{"compound": "O vacancy with added 2 F near the interface of La-doped HfO2/SiO2 on Si(001)", "system": "first SiO2/HfO2 interface (no. 2), 0.2 Å into the amorphous HfO2", "method": "HISS", "remark": "one site in one model; not checked against measurements", "E_bind(2 F) referenced to free atoms, positive for binding, q = 0 for both initial and final states [eV]": 12.00}
{"compound": "V_N + 2F defect close to the interface of SiO2 on the polar faces of GaN", "system": "d = 1.3 Å into GaN, interface 1: Ga-polar GaN(0001)/SiO2", "method": "HSE", "remark": "one site in one model; the defect moves or rebonds away from this site; includes a wider rearrangement of the stack; not checked against measurements", "E_bind(2 F) referenced to free atoms, positive for binding, q = 0 for both initial and final states [eV]": 8.51, "E_bind(2 F) referenced to free atoms, positive for binding, q = -1 for both initial and final states [eV]": 9.12, "binding energy w.r.t. 2 gas-phase F atoms (positive when bound), Fermi level at the conduction band edge of GaN [eV]": 9.12}
{"compound": "an O vacancy with added 2 F near the interface of amorphous HfO2 on amorphous SiO2", "system": "2.7 Å into the amorphous HfO2 from interface 1", "method": "HISS", "remark": "one site in one model; includes a wider rearrangement of the stack; a lower structure may be missing; not checked against measurements", "E_bind(2 F) referenced to free atoms, positive for binding, q = +2 for both initial and final states [eV]": 5.91, "total binding energy with respect to 2 isolated F atoms (positive = stable), Fermi level at the a-HfO2 valence band edge [eV]": 5.91, "binding energy of 2 F relative to free atoms (positive = bound), with the Fermi level at midgap of amorphous HfO2 [eV]": 9.06}
{"compound": "O vacancy with 2 added F atoms near the amorphous ZrO2/amorphous SiO2 interface", "system": "d_int = 0.3 Å (in a-ZrO2, from interface #1)", "method": "HISS", "remark": "one site in one model; not checked against measurements", "E_bind(2 F) referenced to free atoms, positive for binding, q = 0 for both initial and final states [eV]": 11.15, "total binding energy with respect to 2 isolated F atoms (positive = stable), Fermi level at the a-ZrO2 conduction band edge [eV]": 11.15}
{"compound": "O vacancy with 2 added F atoms near the amorphous Hf0.5Zr0.5O2/amorphous SiO2 interface", "system": "d_int = 1.2 Å (in a-Hf0.5Zr0.5O2, from interface #1)", "method": "HISS", "remark": "one site in one model; includes a wider rearrangement of the stack; not checked against measurements", "E_bind(2 F) referenced to free atoms, positive for binding, q = 0 for both initial and final states [eV]": 12.34, "total binding energy with respect to 2 isolated F atoms (positive = stable), Fermi level at the a-Hf0.5Zr0.5O2 conduction band edge [eV]": 12.34}
{"compound": "O vacancy with 2 added F atoms near the amorphous HfO2/amorphous Al2O3 interface", "system": "d_int = 0.1 Å (in a-Al2O3, from interface #1)", "method": "r²SCAN", "remark": "one site in one model; a nearby site is lower; a lower state of another sort isn't counted; includes a wider rearrangement of the stack; its depth differs with its charge; not checked against measurements", "E_bind(2 F) referenced to free atoms, positive for binding, q = +1 for both initial and final states [eV]": 10.97}